Simulation summary

When a sheet of HfZrS4 (+3.6% uniaxial strain along a shortest lattice vector, other dimensions held) is calculated with HSE06@PBE, the ionization potential (IP) is 7.03 eV. When a 2D slab of In3Se2S is calculated with PBEsol (remark: doubtful), the ionization potential (IP) is 5.80 eV. When a 2D slab of Sn2GeSe6 (both in-plane lattice constants changed by +1.5%) is calculated with HSE06@PBE, the ionization potential (IP) is 6.40 eV. When a 2D slab of Mg2SiSe6S (both in-plane lattice constants changed by -1.5%) is calculated with HSE06 (remark: doubtful: the cells may differ in a second way, such as a distortion that only some of them made, so their differences needn't come from the stated change), the ionization potential (IP) is 6.55 eV. When a sheet of In5GaSe6 is calculated with r2SCAN (remark: doubtful), the ionization potential (IP) is 6.18 eV. We ran PBEsol on a 2D slab of SnS and found that its ionization potential (IP) is 4.46 eV. When a 2D slab of SnO2 is calculated with PBE, the ionization potential (IP) is 8.66 eV. When a 2D slab of PbO is calculated with rVV10, the ionization potential (IP) is 4.88 eV. When a 2D slab of GaS (uniaxial ΔL/L_0 = -1.5% along the in-plane direction orthogonal to a shortest lattice vector) is calculated with PBE, the ionization potential (IP) is 6.14 eV. When a sheet of SnSe (+4.5% biaxial strain in its plane) is calculated with PBE, the ionization potential (IP) is 5.07 eV. When a 2D slab of La2GeBr2 (both in-plane lattice constants changed by +2.4%) is calculated with PBEsol, the ionization potential (IP) is 4.69 eV. We ran HSE06@PBE on a sheet of WMoO6 (-1% uniaxial strain in its plane, at right angles to a shortest lattice vector) (remark: doubtful) and found that its ionization potential (IP) is 9.83 eV. When a 2D slab of BiAsSe2Te (fixed BiSbSe2Te cell) is calculated with PBE (remark: doubtful), the ionization potential (IP) is 5.78 eV. We ran HSE06 on a 2D slab of Cd2ZnCl6 and found that its ionization potential (IP) is 8.72 eV. When a 2D slab of HfZrN2Br2 (uniaxial ΔL/L_0 = +1.5% along the in-plane direction orthogonal to a shortest lattice vector) is calculated with PBE, the ionization potential (IP) is 6.09 eV. When a 2D slab of HfSSe is calculated with HSE06 (remark: doubtful), the ionization potential (IP) is 6.10 eV.